DFT results

compound  method  remark  binding energy of the free neutral atom to the sheet (positive if bound) [eV]
an adatom of Al on the Se face on free-standing monolayer MoSSe (Janus 2H)  rev-vdW-DF2  depends on the cell's size; not checked against measurements  1.26
isolated manganese adatom on an unsupported 2H-WSe2 monolayer  r²SCAN+rVV10  not checked against measurements  0.55